Calculated properties

Calculations on Ca2H3Br (P-3m1, #164) with sX-LDA yield a computed VBM–CBM gap of 2.11 eV. Calculations on Ca3SO5 (Imm2, #44) with hybrid DFT (HSE06) yield a computed VBM–CBM gap of 3.38 eV. With hybrid DFT (HSE06), we obtain for the (100) facet of Cs2GeF2Cl4 (I4/mmm, #139) (10.5 Å thick film) a computed VBM–CBM gap of 4.62 eV. With DFT (LDA), we obtain for the neutral V_Se defect in Cd2Zn2S3Se (P2, #3) (relative to the pure elements, supercell of 32 atoms) (remark: doubtful: it includes the strain energy of another functional's geometry) a formation energy E_f of 3.37 eV. With PET-OMat-S (machine-learned potential), we obtain for K2In3 (I4/mmm, #139) a heat of formation of -0.12 eV/atom. With OFR2, we obtain for the (100) facet of PtZn3 (Pmmn, #59) (8.7 Å thick film) (remark: doubtful: it includes the strain energy of another functional's geometry) a surface energy of 1.11 J m-2. With r²SCAN+SOC, we obtain for the neutral Vac_N defect (site 3 of 3) in Nb4VC2N3 (Amm2, #38) (relative to the pure elements, supercell of 50 atoms) (remark: doubtful: it includes the strain energy of another functional's geometry) a formation energy E_f of 3.16 eV. Calculations on the Al_In defect in Ni3InN (Pm-3m, #221) (1-in-8 replacement) with DFT-PBEsol yield a ΔE_sub of -0.69 eV. With DFT-PBEsol, we obtain for the (110) facet of Ru4Ni (Immm, #71) (8.6 Å thick film) a work function Φ of 5.17 eV. With DFT-PBEsol, we obtain for the neutral Ar_i defect in LiRhSe2 (P-3m1, #164) (supercell size: 36 atoms) (remark: doubtful) a RI at 589 nm of 3.539 and an Im(ñ) at 193 nm of 1.683. With DFT-PBEsol, we obtain for the (110) facet of Rh5Pt (P4/mmm, #123) (5.7 Å thick film) an average DOS within approximately ±0.2 eV of the Fermi level of 1.598 states/eV per atom. Calculations on the neutral O_i defect in CdZnS2 (Pmm2, #25) (relative to the pure elements, supercell of 24 atoms) with MACE-MPA-0 (machine-learned potential) yield a formation energy E_f of -0.18 eV. Calculations on the (100) facet of CaAg2SnS4 (I-42m, #121) (6.1 Å thick film) with hybrid DFT (HSE06) yield a computed minimum direct energy gap of 2.609 eV. With HSE12s, we obtain for the (010) facet of Ag2SiTe3 (Cmc21, #36) (11.4 Å thick film) an E_vac − E_CBM of 4.11 eV. With PET-OMat-S (machine-learned potential), we obtain for the (110) facet of TiNb (P4/nmm, #129) (9.2 Å thick film) a surface energy of 1.66 J m-2. Calculations on Hf2TiNbSi8 (C222, #21) with optPBE-vdW yield an average DOS within approximately ±0.4 eV of the Fermi level of 0.278 states/eV per atom. With DFT-PBEsol, we obtain for a neutral Cr-on-Pd antisite (site 3 of 4) in ScCr2Pd9 (P4/mmm) (48-atom cell, from the pure elements) (remark: not the ground state) a formation energy E_f of 0.83 eV. With DFT (r2SCAN), we obtain for the neutral Kr_i defect in lanthanum lutetium oxide (R-3, #148) (supercell size: 30 atoms) a displacement d_max of the most displaced host atom of 1.443 Å. Calculations on the (010) facet of Ag3MnF7 (Cm, #8) (3.5 Å thick film) with hybrid DFT (HSE06) (remark: doubtful: this k-mesh is coarse for a metal) yield an E_vac − E_CBM of 4.45 eV. With rev-vdW-DF2, we obtain for a (10-10) thin film of dihafnium silicide (about 12 Å thick, with tantalum in place of the outermost hafnium) an average DOS within approximately ±0.2 eV of the Fermi level of 0.807 states/eV per atom. Calculations on Ag substituting for Ni (next to 3 Ge, 3 Ni, 1 Pt and 3 Si) in Pt3Ni5Ge3Si5 (Cm) (1 in 10) with DFT (r2SCAN) yield an average DOS within approximately ±0.4 eV of the Fermi level of 0.312 states/eV per atom. Calculations on the S_B defect (site 3 of 3) in hP12-tungsten diboride (P63/mmc, #194) (1-in-32 replacement) with DFT-PBEsol yield a ΔE_sub of 2.77 eV. Calculations on Co substituting for Ag in LaAgCdP2 (P3m1) (1 in 9) with SCAN+rVV10 (remark: doubtful: it includes the strain energy of another functional's geometry) yield a ΔE_sub of 0.07 eV. With DFT (LDA), we obtain for Ni10Ag2ZnSb3 (Pmm2, #25) (well-separated dopants) an average DOS within approximately ±0.4 eV of the Fermi level of 0.751 states/eV per atom.